First-principles data

At the DFT (r2SCAN) level, rhombohedral SrTiF6 (strontium hexafluorotitanate) (R-3) shows a theoretical minimum direct energy gap of 5.23 eV.